Formula; Case; Method; Remark; Thermodynamic transition level ε(+2/+1) relative to the 4H-SiC valence band maximum [eV]
Si_C defect near the SiO₂/4H-SiC interface, polar-face model 3; 0.5 Å into 4H-SiC from interface 2 (C face, (0001̄), 4H-SiC/SiO₂), site bonded to 4 Si; TASK; "one site in one model; one charge is only metastable; includes a wider rearrangement of the stack; not converged with the cell's size; the same calculation in HSE06 missed its lab check"; -1.14